Simulation summary

Calculations on an Al atom (bonded to Cl, and to O of the surface) of intact adsorbed AlCl on hydroxylated α-Al2O3(0001), with 15.3 bridging OH per nm² (coverage 0.73 per nm²) with r2SCAN ΔSCF on r2SCAN+rVV10 geometries (remark: its lab check passed, but had no case like this; partly dissociated, with a bond stretched by over 18%) yield a core-level Al 2p3/2 binding-energy shift (relative to the substrate's own line) of -0.01 eV, an initial-state part of the Al 2p3/2 shift (relative to the substrate's own line) of -0.13 eV and a final-state (screening) part of the Al 2p3/2 shift (relative to the substrate's own line) of 0.12 eV.